- gas-phase reaction CH3C(CH3)2CH3 → CH3C(CH2)(CH3)CH3 + H: a collision-limit estimate on ωB97M-V//PBE0-D3(BJ) with Lindemann falloff (remark: not checked against measurements) log10 of the upper limit to the rate constant in s⁻¹ at 300 °C in 100 Pa of N2 -20.6
- bare non-crystalline InGaZnO4, In atom (in C6H15InN; bonded to 2 C and N, and to O of the surface) of reacted (3-dimethylaminopropyl)dimethylindium (split into C6H15InN (on O) and CH3 (on In)), at a coverage of 0.86/nm²: r2SCAN+rVV10 (remark: one small patch, and a learned potential made the glass; other products may be lower) smallest bond length d(In–C) 2.15 angstrom, distance from In to its farthest bonded C neighbor 2.18 angstrom, bonded In–N distance 2.32 angstrom, r(In_ads–O_surf) 2.15 angstrom, z − z(top heavy atom of the adsorbate-free surface) 1.0 angstrom
- 60°-aligned WSe2 (bottom)/MoSe2 (top) heterobilayer with stacking order AbA-CbC, stacking sequence read from the bottom up, capital letters denote anions, lattice-matched by strain: rev-vdW-DF2 (remark: not checked against measurements; sensitive to the choice of valence shells) total energy relative to the AbA BaB configuration 24.96 meV per unit cell, distance from the top atomic plane of the lower layer to the bottom atomic plane of the upper layer 3.271 angstrom
- adsorbate-free anatase TiO2(101), top Ti atom (originally bonded to 5 O) carrying 4 HCOO (the surface has 4 H on its O atoms), simulation cell with a 1.55 nm² cross-section parallel to the surface: r2SCAN+rVV10 Bader net atomic charge (NAC) of Ti 2.32 e, net Bader charge of all ligands -2.72 e, displacement of the Ti atom toward the vacuum 2.64 angstrom, shortest Ti-surface bond distance, d_min 1.66 angstrom, number of remaining Ti–surface bonds 1
- ordered Hf0.5Zr0.5O2 (Pc, monoclinic), vacancy on the O sublattice paired with Ga on the Hf site, polar orthorhombic phase, Hf and Zr in alternate (001) planes, charge -1, on the O site with 2 Hf at 2.04 to 2.14 Å and 1 Zr at 2.17 Å, atom: O with 1 Ga at 2.14 Å, 2 Zr at 2.17 to 2.22 Å and 1 Hf at 2.23 Å, 2.1 Å from the defect: DFT-r2SCAN O Bader charge q (ground state) -1.32 e, O Bader charge variation ΔQ with respect to the perfect lattice 0.02 e
- polar o-phase (Pca21) ZrO2 (100) film with 6 layers of metal ions and vacuum on both sides, polar axis c, 1×2 cell, bare, doped with 1 La for Zr and 1 interstitial H per 51 Å² cell, dopants in the middle layers: r2SCAN+rVV10 (remark: not checked against measurements; the k-mesh can miss a band edge) ionisation energy on the higher-vacuum-level side 7.58 eV, ionization energy of the surface with the lower vacuum level 7.44 eV, electron affinity of the surface with the higher vacuum level 3.58 eV, electron affinity of the surface with the lower vacuum level 3.43 eV, calculated band gap Eg (counting any surface states) 4.01 eV
- vacuum-separated ZrO2 (-111) slab containing 6 cation layers and constructed from the monoclinic structure (space group P21/c), unpassivated: r2SCAN+rVV10 (remark: not checked against measurements) average bond length d_avg in cation layer 1 from the surface (mean of both sides of the slab) 2.123 angstrom, average bond length d_avg in cation layer 2 from the surface (mean of both sides of the slab) 2.143 angstrom, average bond length d_avg in cation layer 3 from the surface (mean of both sides of the slab) 2.143 angstrom
- substitutional Ge at a lattice site 4.6 Å below the stepped Ir(211) surface: RPBE on rescaled rev-vdW-DF2 geometries (remark: the same calculation in rev-vdW-DF2 missed its lab check on pure metals) substitutional formation energy E_form (Ge supplied by solid germanium, Ir removed to solid iridium) 0.59 eV
- an isolated pair of neutral P and Sn atoms, lowest electronic state found: scalar-relativistic r2SCAN E(HOMO) at a distance of 0.6 Å -2.63 eV, E(HOMO) at a distance of 0.7 Å -3.23 eV, E(HOMO) at a distance of 0.8 Å -3.20 eV, E(HOMO) at a distance of 0.9 Å -3.49 eV, E(HOMO) at a distance of 1 Å -3.74 eV, E(HOMO) at a distance of 1.1 Å -3.95 eV
- the reaction TiBr4* + H* → TiBr3* + HBr* on Al-terminated γ-TiAl(110): optB88-vdW//rev-vdW-DF2 (remark: the same calculation in rev-vdW-DF2 missed its lab check; only an estimate, as no saddle converged) E_act vs. separately adsorbed reactants 2.05 eV
- gas-phase formation of SiH2ClN(CH3)2 and H2 from SiH3N(CH3)2 and HCl by protonolysis: PW6B95-D3(BJ)//ωB97X-D3(BJ) (remark: the same calculation in ωB97M-V missed its lab check on activation energies) 298 K activation enthalpy for the singlet channel measured from the separated-reactant asymptote 102.6 kJ mol⁻¹
- lone aluminum (Al) atom on free-standing pristine monolayer h-BN, lattice stretched 4% in both in-plane directions, where the adatom comes to rest: r2SCAN+rVV10 (remark: this method missed its lab check) distance of the atom from the monolayer mid-plane 2.32 angstrom